Simulation summary

We ran rev-vdW-DF2 on substitutional O on the Ni site 0.7 Å below the Ni-terminated δ-Ni2Si(100) surface (axes b < a < c, O relaxes off the site) and found that its O height above the topmost atoms of the clean surface is 0.85 Å, its off-site displacement of O is 2.22 Å, its nearest-neighbor O–Si distance is 1.65 Å, its nearest-neighbor O–Ni distance is 1.86 Å, its O Bader charge is -1.25 e and its maximal displacement magnitude among host atoms is 0.35 Å.
We ran rev-vdW-DF2 on the transition state for diffusion of O into the Al/Ir-terminated IrAl(110) surface (the most weakly bound atom of an adsorbed layer of 9.8 O atoms/nm² (5 per cell), with the others left on the surface, between its most stable site up to 2.15 Å deep and that 2.15 to 4.3 Å deep) (remark: the saddle leads to a state with a displaced host atom) and found that its O height above the topmost atoms of the clean surface is -2.12 Å, its nearest-neighbor O–Al distance is 1.78 Å, its nearest-neighbor O–Ir distance is 1.96 Å, its r(O···O) to the closest other O in the layer is 3.44 Å and its O Bader charge is -1.31 e.
We ran rev-vdW-DF2 on the O in-diffusion saddle point for the mixed Al–Rh termination of RhAl(110) (the most weakly bound atom of an adsorbed layer of 5.3 O atoms/nm² (4 per cell), with the others left on the surface, between its most stable site on the surface and that up to 2.15 Å deep) and found that its O height above the topmost atoms of the clean surface is -0.42 Å, its nearest-neighbor O–Al distance is 1.76 Å, its nearest-neighbor O–Rh distance is 2.15 Å, its r(O···O) to the closest other O in the layer is 2.76 Å and its O Bader charge is -1.32 e.
We ran rev-vdW-DF2 on O in place of one Si atom 2.3 Å below the Mo/Si-terminated tetragonal MoSi2(110) surface and found that its O height above the topmost atoms of the clean surface is -1.95 Å, its off-site displacement of O is 0.52 Å, its nearest-neighbor O–Mo distance is 2.05 Å, its nearest-neighbor O–Si distance is 2.37 Å, its O Bader charge is -1.02 e and its maximal displacement magnitude among host atoms is 0.26 Å.
We ran rev-vdW-DF2 on atomic oxygen on Nb(110) (1.6 O atoms/nm², most stable site) and found that its O height above the topmost atoms of the clean surface is 1.16 Å, its nearest-neighbor O–Nb distance is 2.03 Å and its O Bader charge is -1.18 e.
When O in place of one Ir atom 1.8 Å below the Ir(100) surface (O relaxes off the site) is calculated with rev-vdW-DF2 (remark: the real surface reconstructs, unlike this one; metastable, as the impurity lies over 1 eV lower away from the site), the O height above the topmost atoms of the clean surface is -2.50 Å, the off-site displacement of O is 1.20 Å, the nearest-neighbor O–Ir distance is 2.00 Å, the O Bader charge is -0.76 e and the maximal displacement magnitude among host atoms is 0.21 Å.
When O substituting for one Ru atom at a depth of 0.2 Å in Ru/Si-terminated RuSi(110) (CsCl structure) (O relaxes off the site) is calculated with rev-vdW-DF2, the O height above the topmost atoms of the clean surface is 0.91 Å, the off-site displacement of O is 2.15 Å, the nearest-neighbor O–Si distance is 1.62 Å, the O Bader charge is -1.30 e and the maximal displacement magnitude among host atoms is 0.24 Å.
We ran rev-vdW-DF2 on the transition state for diffusion of O into the ferromagnetic Co(0001) surface (2.1 O atoms/nm², between its most stable site up to 2.15 Å deep and that 2.15 to 4.3 Å deep) and found that its O height above the topmost atoms of the clean surface is -1.90 Å, its nearest-neighbor O–Co distance is 1.72 Å, its O Bader charge is -0.94 e and its change in the slab's magnetic moment is -0.4 μB.
We ran rev-vdW-DF2 on O_ad on NiSi2(111) (Si termination) (2.0 O atoms/nm², most stable site) and found that its O height above the topmost atoms of the clean surface is 1.15 Å, its nearest-neighbor O–Si distance is 1.61 Å and its O Bader charge is -1.31 e.
We ran rev-vdW-DF2 on one O-for-Sc substitution 2.6 Å deep in ScSi(010) with Sc termination (axes c < a < b, O relaxes off the site) and found that its O height above the topmost atoms of the clean surface is -3.30 Å, its off-site displacement of O is 2.15 Å, its nearest-neighbor O–Si distance is 1.84 Å, its nearest-neighbor O–Sc distance is 2.09 Å, its O Bader charge is -1.46 e and its maximal displacement magnitude among host atoms is 0.31 Å.
When the transition state for diffusion of O into the Si-terminated C54-TiSi2(111) surface (axes a < b < c, the most weakly bound atom of an adsorbed layer of 10.3 O atoms/nm² (7 per cell), with the others left on the surface, between its most stable site on the surface and that up to 2.15 Å deep) is calculated with rev-vdW-DF2 (remark: the clean surface is partly reconstructed), the O height above the topmost atoms of the clean surface is -3.27 Å, the nearest-neighbor O–Si distance is 1.70 Å, the nearest-neighbor O–Ti distance is 1.94 Å, the r(O···O) to the closest other O in the layer is 3.84 Å and the O Bader charge is -1.48 e.
When O in place of one Ru atom 4.6 Å below the Ru(10-10) surface (O relaxes off the site) is calculated with rev-vdW-DF2, the O height above the topmost atoms of the clean surface is -4.58 Å, the off-site displacement of O is 0.98 Å, the nearest-neighbor O–Ru distance is 1.98 Å, the O Bader charge is -0.83 e and the maximal displacement magnitude among host atoms is 0.05 Å.